First-principles data

Within r²SCAN+rVV10, a 5-atom Pd cluster on α-cristobalite SiO2(101) with 2.4 OSiMe3 and 2.4 OH per nm² (lowest form found, unreacted with the surface) (remark: this method missed its lab check; an atom lies within the surface; this method wrongly makes the bulk metal magnetic) is found to have a ΔE per atom relative to bulk metal of 1.90 eV.

Ru_3 on hydroxylated monoclinic HfO2(-111), terminal OH density 2.3 nm⁻², bridging OH density 2.3 nm⁻² (lowest-energy structure found, unreacted with the surface) was studied in PBEsol (remark: the same calculation in r2SCAN+rVV10 missed its lab check; rests on an intact structure that is metastable against reacting with the surface), where its ΔE per atom relative to bulk metal equals 3.59 eV and its average binding energy per atom of the supported cluster, free-atom reference (positive = bound) equals 4.17 eV.

Within r²SCAN+rVV10, Co_2 supported on the 0.5 ML (2×1) phase of O chemisorbed in the threefold hollows of Mo(110) (lowest-energy configuration found, surface reaction allowed) (remark: this method missed its lab check; it reacts with the surface, and a lower structure may well be missing; the reference is hcp Co, though this method puts fcc lower) is found to have a ΔE per atom relative to bulk metal of 1.28 eV.

Ti_2/β-Si3N4(10-10), NH2 density 4.5 nm⁻², NH density 4.5 nm⁻² (lowest-energy structure found, unreacted with the surface) was studied in PBEsol (remark: the same calculation in r2SCAN+rVV10 missed its lab check; rests on an intact structure that is metastable against reacting with the surface; the flat form isn't level), where its ΔE per atom relative to bulk metal equals 2.70 eV and its average binding energy per atom of the supported cluster, free-atom reference (positive = bound) equals 3.12 eV.

a 4-atom Mg cluster on Si(100)-(2×1):H with one H on each dimer atom (lowest-energy structure found, unreacted with the surface) was studied in PBEsol (remark: the same calculation in r2SCAN+rVV10 missed its lab check; rests on an intact structure that is metastable against reacting with the surface), where its ΔE per atom relative to bulk metal equals 0.91 eV, its average binding energy per atom of the supported cluster, free-atom reference (positive = bound) equals 0.80 eV and its fragmentation energy into adsorbed clusters of 2 and 2 atoms equals 0.58 eV.

palladium cluster containing 4 atoms, supported on silver(111) (lowest-energy structure found, unreacted with the surface) was studied in RPBE (remark: the same calculation in r2SCAN+rVV10 missed its lab check; rests on an intact structure that is metastable against reacting with the surface; this method wrongly makes the bulk metal magnetic), where its ΔE per atom relative to bulk metal equals 0.67 eV.

Ni_5 cluster on monolayer MoTe2 (lowest-energy structure found, unreacted with the surface) was studied in PBEsol (remark: the same calculation in r2SCAN+rVV10 missed its lab check; an atom lies within the surface; rests on an intact structure that is metastable against reacting with the surface), where its ΔE per atom relative to bulk metal equals 1.53 eV and its average binding energy per atom of the supported cluster, free-atom reference (positive = bound) equals 3.93 eV.

Within rev-vdW-DF2, a cluster of 5 Co atoms on the bare monoclinic WO3(001) surface (lowest-energy structure found, unreacted with the surface) (remark: the same calculation in r2SCAN+rVV10 missed its lab check) is found to have a ΔE per atom relative to bulk metal of 1.34 eV, an average binding energy per atom of the supported cluster, free-atom reference (positive = bound) of 3.83 eV and a fragmentation energy into adsorbed clusters of 3 and 2 atoms of 0.80 eV.

Within rev-vdW-DF2, a 2-atom tantalum cluster on the bare (110) surface of rutile TiO2 (lowest-energy structure found, unreacted with the surface) (remark: the same calculation in r2SCAN+rVV10 missed its lab check; rests on an intact structure that is metastable against reacting with the surface; depends on the slab's thickness) is found to have a ΔE per atom relative to bulk metal of 1.77 eV and an average binding energy per atom of the supported cluster, free-atom reference (positive = bound) of 6.49 eV.

magnesium cluster containing 2 atoms, supported on ruthenium(0001) (lowest-energy structure found, unreacted with the surface) was studied in r²SCAN+rVV10 (remark: this method missed its lab check), where its ΔE per atom relative to bulk metal equals -0.83 eV and its average binding energy per atom of the supported cluster, free-atom reference (positive = bound) equals 2.65 eV.

4-atom zinc cluster on an unsupported MoS2 monolayer with one out of 16 upper-layer S atoms missing (lowest-energy structure found, unreacted with the surface) was studied in rev-vdW-DF2 (remark: the same calculation in r2SCAN+rVV10 missed its lab check; a cluster changed between flat and heaped in this method; the flat form isn't level), where its ΔE per atom relative to bulk metal equals 0.52 eV and its average binding energy per atom of the supported cluster, free-atom reference (positive = bound) equals 0.58 eV.